At the PET-OMat-S (machine-learned potential) level, Ni2Pt (space group P-3m1) shows a polycrystalline shear modulus in the Voigt-Reuss-Hill approximation of 94.66 GPa, a Hill Young's modulus E<sub>H</sub> of 247.6 GPa, an elastic stiffness c11 of 367.9 GPa, an elastic stiffness c12 of 161.1 GPa, an elastic stiffness c13 of 128.3 GPa and an elastic stiffness c33 of 362.2 GPa.
At the r2SCAN level, Ba1 Ir1 O6 Sc1 (space group P312) shows a cell parameter a of 5.358 Å, a cell parameter along the c axis of 5.675 Å, a mass density of 5.537 g/cm³ and an average nearest-neighbour interatomic distance of 2.017 Å.
According to PBEsol, B2 Ni5 (space group Cmmm) (remark: without LO-TO splitting) has a highest-frequency Γ mode without LO–TO splitting of 653 1/cm.
At the MS-B86bl level, Ca2TaCo4Si3 (space group P-4m2) shows a mean density of states in a window of roughly ±0.2 eV centred on E<sub>F</sub> of 0.679 states/eV per atom.
At the LDA level, CuAlS2 (space group Cm) (remark: doubtful: it includes the strain energy of another functional's geometry) shows an E − E(I-42d ordering) of 110.7 meV atom⁻¹.
According to HSE06, Ca1 Ge1 Zn1 (space group P6<sub>3</sub>/mmc) has an enthalpy of formation of -0.56 eV atom⁻¹.
At the LDA level, SrZrF6 (space group Fm-3m) shows a computed energy gap of 6.91 eV.
According to SevenNet-l3i5 (machine-learned potential), Al4 Cu1 Ir3 (space group I4/mmm) (I4/mmm ordered phase, 50% dissimilar pairs) has an enthalpy of formation of -0.80 eV atom⁻¹.